r2SCAN with a full core hole run on amorphous Ga-Zn oxide (Ga:Zn = 1:5), O atom (neighbours Zn at 1.96 Å (which has 4 O), Zn at 1.96 Å (4 O), Zn at 2.01 Å (4 O), Zn at 2.02 Å (4 O)), defect-free, quenched sample 7, 1 eV broadening, energy scale calibrated to ZnO's measured peak (remark: such values missed their lab check; a learned potential made the glass) finished: onset of the O K-edge absorption (where the cross-section reaches 0.25 Mb) = 531.71 eV, centroid of the O K-edge absorption (over 528 to 548 eV) = 538.92 eV, peak energy of the O K-edge absorption (1st of 3 peaks) = 534.3 eV, peak energy of the O K-edge absorption (2nd of 3 peaks) = 537.5 eV, peak energy of the O K-edge absorption (3rd of 3 peaks) = 545.2 eV
r2SCAN with a full core hole run on amorphous Ga-Zn mixed oxide with a molar Ga-to-Zn ratio of 1:2, O atom (of a hydroxyl; neighbours Ga at 1.85 Å (which has 4 O), Zn at 2.00 Å (4 O), Zn at 2.32 Å (5 O); H at 1.002 Å; 1.0 Å from the defect) at interstitial H (charge +1; as a hydroxyl; nearest metals Zn at 2.2 Å, Ga at 2.5 Å, Zn at 2.5 Å, Zn at 2.9 Å and Ga at 3.0 Å), 1 eV broadening, energy scale calibrated to ZnO's measured peak (remark: such values missed their lab check; a learned potential made the glass) finished: onset of the O K-edge absorption (where the cross-section reaches 0.25 Mb) = 533.87 eV, centroid of the O K-edge absorption (over 528 to 548 eV) = 539.92 eV, peak energy of the O K-edge absorption (the only peak) = 539.1 eV
r2SCAN with half a core hole run on amorphous Ga-Zn oxide (Ga:Zn = 2:1), O atom (neighbours Ga at 1.91 Å (which has 4 O), Ga at 1.97 Å (4 O), Ga at 2.09 Å (5 O), Zn at 2.25 Å (4 O); 2.0 Å from the defect) at an O vacancy (charge +2; the missing O was bonded to 2 Ga and 1 Zn; nearest metals Zn at 1.9 Å, Ga at 1.9 Å, Ga at 3.0 Å, Zn at 3.3 Å and Ga at 3.5 Å), 1 eV broadening, energy scale calibrated to ZnO's measured peak (remark: such values missed their lab check; a learned potential made the glass) finished: onset of the O K-edge absorption (where the cross-section reaches 0.25 Mb) = 532.37 eV, centroid of the O K-edge absorption (over 528 to 548 eV) = 538.84 eV, peak energy of the O K-edge absorption (1st of 3 peaks) = 534.9 eV, peak energy of the O K-edge absorption (2nd of 3 peaks) = 539.3 eV, peak energy of the O K-edge absorption (3rd of 3 peaks) = 543.6 eV
LAK with a full core hole on r2SCAN geometries run on In2O3 (amorphous), O atom (neighbours In at 2.05 Å (which has 5 O), In at 2.07 Å (5 O), In at 2.09 Å (6 O)), defect-free, quenched sample 6, 1 eV broadening, energy scale calibrated to ZnO's measured peak (remark: such values missed their lab check; a learned potential made the glass) finished: onset of the O K-edge absorption (where the cross-section reaches 0.25 Mb) = 531.41 eV, centroid of the O K-edge absorption (over 528 to 548 eV) = 538.52 eV, peak energy of the O K-edge absorption (1st of 3 peaks) = 533.4 eV, peak energy of the O K-edge absorption (2nd of 3 peaks) = 539.8 eV, peak energy of the O K-edge absorption (3rd of 3 peaks) = 546.0 eV
LAK with a full core hole on r2SCAN geometries run on amorphous Ga-Zn oxide (Ga:Zn = 5:1), O atom (neighbours Ga at 1.89 Å (which has 4 O), Ga at 1.92 Å (5 O), Ga at 1.94 Å (5 O)), defect-free, quenched sample 7, 1 eV broadening, energy scale calibrated to ZnO's measured peak (remark: such values missed their lab check; a learned potential made the glass) finished: onset of the O K-edge absorption (where the cross-section reaches 0.25 Mb) = 532.69 eV, centroid of the O K-edge absorption (over 528 to 548 eV) = 538.77 eV, peak energy of the O K-edge absorption (1st of 3 peaks) = 534.1 eV, peak energy of the O K-edge absorption (2nd of 3 peaks) = 539.1 eV, peak energy of the O K-edge absorption (3rd of 3 peaks) = 545.2 eV
LAK with a full core hole on r2SCAN geometries run on amorphous In-Ga-Zn oxide (In:Ga:Zn = 3:2:1), O atom (of a hydroxyl; neighbours Zn at 2.05 Å (which has 5 O), In at 2.16 Å (6 O), In at 2.63 Å (6 O); H at 0.975 Å; 0.97 Å from the defect) at interstitial H (charge +1; as a hydroxyl; nearest metals Zn at 2.4 Å, Ga at 2.5 Å, In at 2.6 Å, In at 2.9 Å and Ga at 3.0 Å), 1 eV broadening, energy scale calibrated to ZnO's measured peak (remark: such values missed their lab check; a learned potential made the glass) finished: onset of the O K-edge absorption (where the cross-section reaches 0.25 Mb) = 533.30 eV, centroid of the O K-edge absorption (over 528 to 548 eV) = 539.23 eV, peak energy of the O K-edge absorption (1st of 2 peaks) = 535.6 eV, peak energy of the O K-edge absorption (2nd of 2 peaks) = 539.0 eV
LAK with a full core hole on r2SCAN geometries run on a-InGaZnO (In:Ga:Zn = 1:3:2), O atom (neighbours Ga at 1.85 Å (which has 4 O), Zn at 1.93 Å (4 O), In at 2.12 Å (4 O); 2.63 Å from the defect) at an O vacancy (charge +2; the missing O was bonded to 2 Ga; nearest metals Ga at 1.6 Å, Ga at 2.7 Å, Zn at 2.8 Å, Ga at 3.1 Å and In at 3.5 Å), 1 eV broadening, energy scale calibrated to ZnO's measured peak (remark: such values missed their lab check; a learned potential made the glass; includes a lasting rearrangement of the glass) finished: onset of the O K-edge absorption (where the cross-section reaches 0.25 Mb) = 531.77 eV, centroid of the O K-edge absorption (over 528 to 548 eV) = 538.35 eV, peak energy of the O K-edge absorption (1st of 3 peaks) = 533.3 eV, peak energy of the O K-edge absorption (2nd of 3 peaks) = 536.4 eV, peak energy of the O K-edge absorption (3rd of 3 peaks) = 542.1 eV
LAK with a full core hole on r2SCAN geometries run on amorphous In-Ga mixed oxide with a molar In-to-Ga ratio of 2:1, O atom (neighbours Ga at 1.92 Å (which has 5 O), In at 2.12 Å (6 O), In at 2.17 Å (5 O)), defect-free, quenched sample 7, 1 eV broadening, energy scale calibrated to ZnO's measured peak (remark: such values missed their lab check; a learned potential made the glass) finished: onset of the O K-edge absorption (where the cross-section reaches 0.25 Mb) = 531.29 eV, centroid of the O K-edge absorption (over 528 to 548 eV) = 538.56 eV, peak energy of the O K-edge absorption (1st of 4 peaks) = 533.5 eV, peak energy of the O K-edge absorption (2nd of 4 peaks) = 536.6 eV, peak energy of the O K-edge absorption (3rd of 4 peaks) = 540.8 eV, peak energy of the O K-edge absorption (4th of 4 peaks) = 546.8 eV
LAK with a full core hole on r2SCAN geometries run on a-InGaZnO (In:Ga:Zn = 2:3:1), O atom (neighbours Ga at 1.86 Å (which has 4 O), Ga at 1.91 Å (4 O), In at 2.13 Å (5 O)), defect-free, quenched sample 7, rearranged to a lower form, 1 eV broadening, energy scale calibrated to ZnO's measured peak (remark: such values missed their lab check; a learned potential made the glass) finished: onset of the O K-edge absorption (where the cross-section reaches 0.25 Mb) = 532.66 eV, centroid of the O K-edge absorption (over 528 to 548 eV) = 538.46 eV, peak energy of the O K-edge absorption (1st of 2 peaks) = 534.5 eV, peak energy of the O K-edge absorption (2nd of 2 peaks) = 547.0 eV
r2SCAN with a full core hole run on amorphous In-Zn oxide (In:Zn = 1:5), O atom (neighbours Zn at 1.89 Å (which has 4 O), Zn at 1.97 Å (4 O), Zn at 1.98 Å (4 O), Zn at 2.05 Å (4 O)), defect-free, quenched sample 5, 1 eV broadening, energy scale calibrated to ZnO's measured peak (remark: such values missed their lab check; a learned potential made the glass) finished: onset of the O K-edge absorption (where the cross-section reaches 0.25 Mb) = 532.24 eV, centroid of the O K-edge absorption (over 528 to 548 eV) = 538.57 eV, peak energy of the O K-edge absorption (1st of 2 peaks) = 534.8 eV, peak energy of the O K-edge absorption (2nd of 2 peaks) = 542.3 eV
r2SCAN with a full core hole run on amorphous In-Ga-Zn oxide (In:Ga:Zn = 1:3:6), O atom (neighbours Zn at 1.93 Å (which has 4 O), Zn at 1.96 Å (4 O), Zn at 1.99 Å (4 O), Zn at 2.04 Å (4 O)), defect-free, quenched sample 6, 1 eV broadening, energy scale calibrated to ZnO's measured peak (remark: such values missed their lab check; a learned potential made the glass) finished: onset of the O K-edge absorption (where the cross-section reaches 0.25 Mb) = 532.44 eV, centroid of the O K-edge absorption (over 528 to 548 eV) = 538.86 eV, peak energy of the O K-edge absorption (1st of 3 peaks) = 534.4 eV, peak energy of the O K-edge absorption (2nd of 3 peaks) = 540.4 eV, peak energy of the O K-edge absorption (3rd of 3 peaks) = 543.4 eV
r2SCAN with a full core hole run on amorphous In-Ga-Zn oxide (In:Ga:Zn = 2:1:1), O atom (neighbours In at 2.00 Å (which has 5 O), In at 2.05 Å (5 O), In at 2.11 Å (6 O)), defect-free, quenched sample 5, 1 eV broadening, energy scale calibrated to ZnO's measured peak (remark: such values missed their lab check; a learned potential made the glass) finished: onset of the O K-edge absorption (where the cross-section reaches 0.25 Mb) = 531.53 eV, centroid of the O K-edge absorption (over 528 to 548 eV) = 538.44 eV, peak energy of the O K-edge absorption (1st of 2 peaks) = 533.9 eV, peak energy of the O K-edge absorption (2nd of 2 peaks) = 538.6 eV
r2SCAN with half a core hole run on a-InGaZnO (In:Ga:Zn = 1:4:1), O atom (neighbours Ga at 1.85 Å (which has 5 O), Ga at 1.87 Å (5 O), Ga at 1.99 Å (5 O)), defect-free, quenched sample 5, 1 eV broadening, energy scale calibrated to ZnO's measured peak (remark: such values missed their lab check; a learned potential made the glass) finished: onset of the O K-edge absorption (where the cross-section reaches 0.25 Mb) = 532.80 eV, centroid of the O K-edge absorption (over 528 to 548 eV) = 539.28 eV, peak energy of the O K-edge absorption (1st of 3 peaks) = 535.0 eV, peak energy of the O K-edge absorption (2nd of 3 peaks) = 538.2 eV, peak energy of the O K-edge absorption (3rd of 3 peaks) = 540.7 eV
LAK with a full core hole on r2SCAN geometries run on amorphous Ga2O3, O atom (neighbours Ga at 1.84 Å (which has 4 O), Ga at 1.99 Å (4 O), Ga at 2.03 Å (5 O)), defect-free, quenched sample 5, 1 eV broadening, energy scale calibrated to ZnO's measured peak (remark: such values missed their lab check; a learned potential made the glass) finished: onset of the O K-edge absorption (where the cross-section reaches 0.25 Mb) = 532.20 eV, centroid of the O K-edge absorption (over 528 to 548 eV) = 538.41 eV, peak energy of the O K-edge absorption (1st of 2 peaks) = 533.8 eV, peak energy of the O K-edge absorption (2nd of 2 peaks) = 538.6 eV
r2SCAN with half a core hole run on amorphous In-Zn mixed oxide with a molar In-to-Zn ratio of 1:1, O atom (neighbours Zn at 1.96 Å (which has 4 O), In at 2.11 Å (5 O), In at 2.17 Å (4 O), In at 2.37 Å (6 O); 2.52 Å from the defect) at an O vacancy (charge +2; the missing O was bonded to 4 In; nearest metals In at 2.2 Å, In at 2.3 Å, In at 2.4 Å, In at 2.8 Å and Zn at 3.2 Å), 1 eV broadening, energy scale calibrated to ZnO's measured peak (remark: such values missed their lab check; a learned potential made the glass) finished: onset of the O K-edge absorption (where the cross-section reaches 0.25 Mb) = 531.33 eV, centroid of the O K-edge absorption (over 528 to 548 eV) = 537.97 eV, peak energy of the O K-edge absorption (1st of 3 peaks) = 533.7 eV, peak energy of the O K-edge absorption (2nd of 3 peaks) = 536.4 eV, peak energy of the O K-edge absorption (3rd of 3 peaks) = 540.2 eV
LAK with a full core hole on r2SCAN geometries run on amorphous In-Zn mixed oxide with a molar In-to-Zn ratio of 5:1, O atom (neighbours Zn at 1.92 Å (which has 4 O), In at 2.05 Å (5 O), In at 2.12 Å (5 O); 2.47 Å from the defect) at an O vacancy (charge +2; the missing O was bonded to 3 In; nearest metals In at 2.2 Å, In at 2.4 Å, In at 2.7 Å, Zn at 2.9 Å and In at 3.4 Å), 1 eV broadening, energy scale calibrated to ZnO's measured peak (remark: such values missed their lab check; a learned potential made the glass) finished: onset of the O K-edge absorption (where the cross-section reaches 0.25 Mb) = 530.93 eV, centroid of the O K-edge absorption (over 528 to 548 eV) = 538.39 eV, peak energy of the O K-edge absorption (1st of 3 peaks) = 533.9 eV, peak energy of the O K-edge absorption (2nd of 3 peaks) = 542.3 eV, peak energy of the O K-edge absorption (3rd of 3 peaks) = 544.5 eV
r2SCAN with a full core hole run on a-InGaZnO (In:Ga:Zn = 3:1:2), O atom (neighbours In at 2.09 Å (which has 5 O), In at 2.15 Å (7 O), Zn at 2.17 Å (5 O), In at 2.18 Å (5 O)), defect-free, quenched sample 7, 1 eV broadening, energy scale calibrated to ZnO's measured peak (remark: such values missed their lab check; a learned potential made the glass) finished: onset of the O K-edge absorption (where the cross-section reaches 0.25 Mb) = 531.70 eV, centroid of the O K-edge absorption (over 528 to 548 eV) = 538.18 eV, peak energy of the O K-edge absorption (1st of 2 peaks) = 533.3 eV, peak energy of the O K-edge absorption (2nd of 2 peaks) = 538.4 eV
LAK with a full core hole on r2SCAN geometries run on a-InGaZnO (In:Ga:Zn = 2:1:2), O atom (of a hydroxyl; neighbours Ga at 2.00 Å (which has 5 O), In at 2.13 Å (5 O), In at 2.47 Å (5 O); H at 1.000 Å; 1.0 Å from the defect) at interstitial H (charge +1; as a hydroxyl; nearest metals Zn at 2.5 Å, Ga at 2.5 Å, Zn at 2.5 Å, In at 2.7 Å and In at 2.7 Å), 1 eV broadening, energy scale calibrated to ZnO's measured peak (remark: such values missed their lab check; a learned potential made the glass; includes a lasting rearrangement of the glass) finished: onset of the O K-edge absorption (where the cross-section reaches 0.25 Mb) = 533.37 eV, centroid of the O K-edge absorption (over 528 to 548 eV) = 539.85 eV, peak energy of the O K-edge absorption (1st of 2 peaks) = 535.5 eV, peak energy of the O K-edge absorption (2nd of 2 peaks) = 539.4 eV
LAK with a full core hole on r2SCAN geometries run on a-InGaZnO (In:Ga:Zn = 2:1:3), O atom (neighbours Ga at 1.83 Å (which has 4 O), Zn at 1.91 Å (4 O), In at 2.08 Å (5 O)), defect-free, quenched sample 3, 1 eV broadening, energy scale calibrated to ZnO's measured peak (remark: such values missed their lab check; a learned potential made the glass) finished: onset of the O K-edge absorption (where the cross-section reaches 0.25 Mb) = 532.03 eV, centroid of the O K-edge absorption (over 528 to 548 eV) = 538.57 eV, peak energy of the O K-edge absorption (1st of 3 peaks) = 535.4 eV, peak energy of the O K-edge absorption (2nd of 3 peaks) = 538.4 eV, peak energy of the O K-edge absorption (3rd of 3 peaks) = 542.7 eV
LAK with a full core hole on r2SCAN geometries run on amorphous In-Zn mixed oxide with a molar In-to-Zn ratio of 1:3, O atom (neighbours Zn at 1.92 Å (which has 4 O), Zn at 1.94 Å (5 O), In at 2.12 Å (5 O), In at 2.23 Å (6 O)), defect-free, quenched sample 7, 1 eV broadening, energy scale calibrated to ZnO's measured peak (remark: such values missed their lab check; a learned potential made the glass) finished: onset of the O K-edge absorption (where the cross-section reaches 0.25 Mb) = 532.06 eV, centroid of the O K-edge absorption (over 528 to 548 eV) = 538.68 eV, peak energy of the O K-edge absorption (1st of 2 peaks) = 534.6 eV, peak energy of the O K-edge absorption (2nd of 2 peaks) = 537.7 eV
r2SCAN with half a core hole run on a-InGaZnO (In:Ga:Zn = 4:1:1), O atom (neighbours Ga at 1.85 Å (which has 4 O), In at 2.06 Å (5 O), In at 2.14 Å (5 O); 2.33 Å from the defect) at an O vacancy (charge +2; the missing O was bonded to 2 In and 1 Ga; nearest metals In at 2.5 Å, Ga at 2.6 Å, In at 2.6 Å, In at 3.2 Å and In at 3.5 Å), 1 eV broadening, energy scale calibrated to ZnO's measured peak (remark: such values missed their lab check; a learned potential made the glass) finished: onset of the O K-edge absorption (where the cross-section reaches 0.25 Mb) = 532.02 eV, centroid of the O K-edge absorption (over 528 to 548 eV) = 538.62 eV, peak energy of the O K-edge absorption (1st of 3 peaks) = 534.5 eV, peak energy of the O K-edge absorption (2nd of 3 peaks) = 538.5 eV, peak energy of the O K-edge absorption (3rd of 3 peaks) = 543.8 eV
LAK with a full core hole on r2SCAN geometries run on amorphous InGaZnO4 of low density (4.75 g/cm³), O atom (neighbours Ga at 1.83 Å (which has 3 O), In at 2.03 Å (5 O), Zn at 2.10 Å (4 O); 3.14 Å from the defect) at an O vacancy (charge 0; the missing O was bonded to 1 In, 1 Ga and 1 Zn; nearest metals In at 1.6 Å, Ga at 1.7 Å, Zn at 1.8 Å, In at 3.7 Å and Zn at 4.0 Å), 1 eV broadening, energy scale calibrated to ZnO's measured peak (remark: such values missed their lab check; a learned potential made the glass) finished: onset of the O K-edge absorption (where the cross-section reaches 0.25 Mb) = 530.59 eV, centroid of the O K-edge absorption (over 528 to 548 eV) = 538.37 eV, peak energy of the O K-edge absorption (1st of 3 peaks) = 531.5 eV, peak energy of the O K-edge absorption (2nd of 3 peaks) = 536.7 eV, peak energy of the O K-edge absorption (3rd of 3 peaks) = 539.3 eV
r2SCAN with half a core hole run on amorphous Ga-Zn oxide (Ga:Zn = 1:1), O atom (neighbours Zn at 1.93 Å (which has 4 O), Ga at 1.95 Å (4 O), Zn at 2.07 Å (4 O), Zn at 2.16 Å (4 O)), defect-free, quenched sample 8, 1 eV broadening, energy scale calibrated to ZnO's measured peak (remark: such values missed their lab check; a learned potential made the glass) finished: onset of the O K-edge absorption (where the cross-section reaches 0.25 Mb) = 532.30 eV, centroid of the O K-edge absorption (over 528 to 548 eV) = 538.48 eV, peak energy of the O K-edge absorption (the only peak) = 535.0 eV
r2SCAN with a full core hole run on amorphous In-Zn oxide (In:Zn = 1:2), O atom (neighbours Zn at 1.90 Å (which has 5 O), Zn at 1.99 Å (5 O), In at 2.12 Å (6 O), In at 2.27 Å (5 O)), defect-free, quenched sample 7, 1 eV broadening, energy scale calibrated to ZnO's measured peak (remark: such values missed their lab check; a learned potential made the glass) finished: onset of the O K-edge absorption (where the cross-section reaches 0.25 Mb) = 532.13 eV, centroid of the O K-edge absorption (over 528 to 548 eV) = 538.69 eV, peak energy of the O K-edge absorption (1st of 4 peaks) = 535.2 eV, peak energy of the O K-edge absorption (2nd of 4 peaks) = 536.6 eV, peak energy of the O K-edge absorption (3rd of 4 peaks) = 542.7 eV, peak energy of the O K-edge absorption (4th of 4 peaks) = 547.2 eV
r2SCAN with half a core hole run on a-InGaZnO (In:Ga:Zn = 2:2:1), O atom (neighbours Ga at 1.85 Å (which has 4 O), Ga at 1.87 Å (4 O), In at 2.05 Å (5 O)), defect-free, quenched sample 8, 1 eV broadening, energy scale calibrated to ZnO's measured peak (remark: such values missed their lab check; a learned potential made the glass) finished: onset of the O K-edge absorption (where the cross-section reaches 0.25 Mb) = 532.07 eV, centroid of the O K-edge absorption (over 528 to 548 eV) = 539.53 eV, peak energy of the O K-edge absorption (1st of 3 peaks) = 534.1 eV, peak energy of the O K-edge absorption (2nd of 3 peaks) = 537.9 eV, peak energy of the O K-edge absorption (3rd of 3 peaks) = 546.8 eV
r2SCAN with a full core hole run on amorphous In-Zn mixed oxide with a molar In-to-Zn ratio of 2:1, O atom (neighbours Zn at 2.07 Å (which has 4 O), In at 2.12 Å (4 O), In at 2.17 Å (6 O), In at 2.24 Å (6 O)), defect-free, quenched sample 1, 1 eV broadening, energy scale calibrated to ZnO's measured peak (remark: such values missed their lab check; a learned potential made the glass) finished: onset of the O K-edge absorption (where the cross-section reaches 0.25 Mb) = 531.74 eV, centroid of the O K-edge absorption (over 528 to 548 eV) = 538.23 eV, peak energy of the O K-edge absorption (1st of 3 peaks) = 534.3 eV, peak energy of the O K-edge absorption (2nd of 3 peaks) = 537.8 eV, peak energy of the O K-edge absorption (3rd of 3 peaks) = 544.3 eV
r2SCAN with a full core hole run on amorphous In-Ga oxide (In:Ga = 1:5), O atom (neighbours Ga at 1.87 Å (which has 4 O), Ga at 1.97 Å (4 O), In at 2.27 Å (5 O), In at 2.47 Å (6 O); 1.48 Å from the defect) at an O vacancy (charge +2; the missing O was bonded to 3 Ga; nearest metals Ga at 1.6 Å, Ga at 2.0 Å, Ga at 2.1 Å, In at 2.9 Å and Ga at 3.6 Å), 1 eV broadening, energy scale calibrated to ZnO's measured peak (remark: such values missed their lab check; a learned potential made the glass) finished: onset of the O K-edge absorption (where the cross-section reaches 0.25 Mb) = 532.53 eV, centroid of the O K-edge absorption (over 528 to 548 eV) = 538.41 eV, peak energy of the O K-edge absorption (1st of 3 peaks) = 534.0 eV, peak energy of the O K-edge absorption (2nd of 3 peaks) = 537.2 eV, peak energy of the O K-edge absorption (3rd of 3 peaks) = 541.8 eV
r2SCAN with half a core hole run on amorphous In-Ga oxide (In:Ga = 1:1), O atom (neighbours Ga at 1.85 Å (which has 4 O), In at 2.10 Å (5 O), In at 2.18 Å (6 O); 3.98 Å from the defect) at an O vacancy (charge +2; the missing O was bonded to 3 Ga; nearest metals Ga at 2.0 Å, Ga at 2.2 Å, Ga at 2.3 Å, Ga at 3.2 Å and In at 3.5 Å), 1 eV broadening, energy scale calibrated to ZnO's measured peak (remark: such values missed their lab check; a learned potential made the glass) finished: onset of the O K-edge absorption (where the cross-section reaches 0.25 Mb) = 531.35 eV, centroid of the O K-edge absorption (over 528 to 548 eV) = 538.57 eV, peak energy of the O K-edge absorption (1st of 5 peaks) = 532.8 eV, peak energy of the O K-edge absorption (2nd of 5 peaks) = 534.2 eV, peak energy of the O K-edge absorption (3rd of 5 peaks) = 537.4 eV, peak energy of the O K-edge absorption (4th of 5 peaks) = 538.7 eV
r2SCAN with a full core hole run on a-InGaZnO (In:Ga:Zn = 1:1:2), O atom (neighbours Ga at 1.93 Å (which has 3 O), Zn at 1.96 Å (4 O), In at 2.13 Å (5 O), Zn at 2.25 Å (5 O); 3.06 Å from the defect) at an O vacancy (charge 0; the missing O was bonded to 2 Ga and 1 Zn; nearest metals Ga at 1.5 Å, Ga at 1.7 Å, Zn at 2.0 Å, Zn at 3.5 Å and Ga at 3.6 Å), 1 eV broadening, energy scale calibrated to ZnO's measured peak (remark: such values missed their lab check; a learned potential made the glass) finished: onset of the O K-edge absorption (where the cross-section reaches 0.25 Mb) = 531.64 eV, centroid of the O K-edge absorption (over 528 to 548 eV) = 538.67 eV, peak energy of the O K-edge absorption (1st of 3 peaks) = 534.1 eV, peak energy of the O K-edge absorption (2nd of 3 peaks) = 538.7 eV, peak energy of the O K-edge absorption (3rd of 3 peaks) = 543.2 eV
r2SCAN with half a core hole run on amorphous In-Ga-Zn oxide (In:Ga:Zn = 10:1:1), O atom (of a hydroxyl; neighbours Zn at 1.99 Å (which has 5 O), In at 2.25 Å (6 O), In at 2.33 Å (5 O); H at 0.988 Å; 0.99 Å from the defect) at interstitial H (charge +1; as a hydroxyl; nearest metals Zn at 2.5 Å, In at 2.8 Å, In at 2.9 Å, In at 2.9 Å and In at 3.0 Å), 1 eV broadening, energy scale calibrated to ZnO's measured peak (remark: such values missed their lab check; a learned potential made the glass) finished: onset of the O K-edge absorption (where the cross-section reaches 0.25 Mb) = 533.25 eV, centroid of the O K-edge absorption (over 528 to 548 eV) = 540.08 eV, peak energy of the O K-edge absorption (1st of 2 peaks) = 535.0 eV, peak energy of the O K-edge absorption (2nd of 2 peaks) = 540.4 eV
r2SCAN with half a core hole run on a-InGaZnO (In:Ga:Zn = 5:1:3), O atom (neighbours Zn at 1.92 Å (which has 4 O), Zn at 1.97 Å (4 O), Zn at 2.00 Å (4 O), In at 2.32 Å (6 O)), defect-free, quenched sample 5, 1 eV broadening, energy scale calibrated to ZnO's measured peak (remark: such values missed their lab check; a learned potential made the glass) finished: onset of the O K-edge absorption (where the cross-section reaches 0.25 Mb) = 531.94 eV, centroid of the O K-edge absorption (over 528 to 548 eV) = 538.79 eV, peak energy of the O K-edge absorption (1st of 4 peaks) = 534.8 eV, peak energy of the O K-edge absorption (2nd of 4 peaks) = 536.6 eV, peak energy of the O K-edge absorption (3rd of 4 peaks) = 540.0 eV, peak energy of the O K-edge absorption (4th of 4 peaks) = 542.7 eV